a free-standing (101) film of 6 cation layers cut from tetragonal (P42/nmc) Hf0.5Zr0.5O2, indexed on a 3.6 × 3.6 × 5.2 Å cell, Hf and Zr in alternate planes, bare, doped with 1 La for Hf and 1 interstitial H per 45 Å² cell, dopants in the outermost cation layer by PBEsol on r2SCAN+rVV10 geometries (remark: the same calculation in r2SCAN+rVV10 missed its lab check; the doped film is only metastable with the dopants in the middle) -> segregation energy, E(La at site) − E(La at slab centre) -2.460 eV per La
boron nitride [P6<sub>3</sub>mc, #186], 1/3[1-100](0001) slip, glide set by r2SCAN -> magnitude of the slip displacement vector 1.469 Å